formula	space group	case	method	remark	result
monoclinic hafnium oxide	-	F-for-O substitution (F_O), charge 0, spin 1/2, on the O site with 3 Hf at a mean 2.08 Å, about C1 symmetry, nucleus: Hf with 7 O at 2.04 to 2.25 Å, 3.53 Å from the atom with the most spin	PBEsol on HSE06 geometries	-	Voronoi spin population of the atom 0.015 electrons
diamond cubic silicon	-	interstitial Ti atom (Tiᵢ), charge +1, spin 3/2, about Td symmetry, nucleus: Si with 4 Si at 2.33 to 2.36 Å, 4.8 Å from the atom with the most spin, mean of 4 alike	DD-PBE0 on HSE06 geometries	-	Voronoi spin population of the atom 0.013 electrons
4H-silicon carbide	-	C–vacancy defect pair (C_Si–v_Si), 4H polytype, charge -3, spin 1/2, on the hexagonal site of Si and the quasi-cubic site of Si, about Cs symmetry, nucleus: Si with 4 C at 1.87 to 1.89 Å, 4.64 Å from the atom with the most spin, mean of 2 alike	HSE06	-	Voronoi spin population of the atom 0.007 electrons; site-projected net spin of s character (PAW sphere) 0.001 electrons; p-orbital spin population in the atom's PAW sphere 0.004 electrons; atomic d spin population ρd (PAW sphere) 0.001 electrons
alpha-quartz silica	-	C–C defect pair (C_O–C_Si), charge +1, spin 1/2, about C1 symmetry, nucleus: Si with 4 O at 1.59 to 1.70 Å, 4.01 Å from the atom with the most spin	PBEsol on HSE06 geometries	-	Voronoi spin population of the atom 0.004 electrons
beta-Si3N4	P63/m	C on Si's site next to a vacancy of Si, charge 0, spin 1, about C1 symmetry, nucleus: Si with 4 N at 1.70 to 1.84 Å, 3.02 Å from the atom with the most spin	PBEsol on HSE06 geometries	the ground state is unsure	Voronoi spin population of the atom 0.002 electrons
wurtzite gallium nitride	P6₃mc, hexagonal	Ga on the N site (Ga_N), charge +3, spin 1/2, about Cs symmetry, nucleus: Ga with 2 N at 2.13 Å and 3 Ga at 2.38 to 2.39 Å, part of the defect and with the most spin	DD-PBE0 on HSE06 geometries	this charge is never the stable one	Voronoi spin population of the atom 0.320 electrons
alpha-alumina	R3̄c, rhombohedral	native O interstitial (Oᵢ), charge -1, spin 1/2, about C2 symmetry, nucleus: Al with 6 O at 1.86 to 1.99 Å, 2.78 Å from the atom with the most spin, mean of 2 alike	r²SCAN on HSE06 geometries	this charge is never the stable one	Voronoi spin population of the atom -0.001 electrons
IGZO	P2/m, monoclinic	Co-for-Ga substitution (Co_Ga), Ga and Zn ordered in rows, charge +1, spin 3/2, about Cs symmetry, nucleus: Zn with 4 O at 1.97 to 2.01 Å, 3.36 Å from the atom with the most spin, mean of 2 alike	PBEsol on HSE06 geometries	the ground state is unsure	Voronoi spin population of the atom 0.015 electrons
zinc-blende GaP	F-43m	O on P's site, charge 0, spin 1/2, about C3v symmetry, nucleus: Ga with 3 P at 2.36 Å, with the most spin	PBEsol on HSE06 geometries	-	Voronoi spin population of the atom 0.303 electrons
hafnon (hafnium silicate)	-	P-for-Si substitution (P_Si), charge 0, spin 1/2, about C2 symmetry, nucleus: Hf with 8 O at 2.11 to 2.28 Å, 3.72 Å from the atom with the most spin, mean of 2 alike	PBEsol on HSE06 geometries	this charge is never the stable one	Voronoi spin population of the atom 0.008 electrons
zinc blende Si₀.₅Ge₀.₅	-	germanium–silicon divacancy (v_Ge–v_Si), an ordered alloy, charge -1, spin 1/2, about C1 symmetry, nucleus: Ge with 3 Si at 2.39 to 2.41 Å, with the most spin	HSE06	the ground state is unsure; sensitive to the k-mesh	Voronoi spin population of the atom 0.373 electrons; site-projected net spin of s character (PAW sphere) 0.041 electrons; p-orbital spin population in the atom's PAW sphere 0.167 electrons; atomic d spin population ρd (PAW sphere) -0.001 electrons
ordered Hf₀.₅Zr₀.₅O₂	Pc, monoclinic	C-for-O substitution (C_O), polar orthorhombic phase, Hf and Zr in alternate (001) planes, charge +1, spin 1/2, on the O site with 2 Hf and 2 Zr at a mean 2.19 Å, about C1 symmetry, nucleus: Hf with 6 O at 2.02 to 2.36 Å and 1 C at 2.53 Å, 2.53 Å from the atom with the most spin	r²SCAN on HSE06 geometries	this charge is never the stable one	Voronoi spin population of the atom 0.038 electrons
cubic diamond (carbon)	-	C–C defect pair (Cᵢ–Cᵢ), charge -1, spin 1/2, about C1 symmetry, nucleus: C with 4 C at 1.53 to 1.55 Å, 2.4 Å from the atom with the most spin	r²SCAN on HSE06 geometries	-	Voronoi spin population of the atom 0.021 electrons